Calculated properties

clean Si(111)-2×2 with adatoms, band of the Si-H stretch of SiH bonded to four Si (one mode per cell) at the reacting site after the step SiH3CH3(g) → SiH2CH3* + H* (at an adatom and the nearest rest atom (bare Si and bare Si)), 1.5 nm² cell; r2SCAN+rVV10 (remark: the product may have lower forms); mean length of the stretching bonds 1.499 Å; Cartesian force constant between the bond's two atoms (along the bond) 15.7 eV/Å²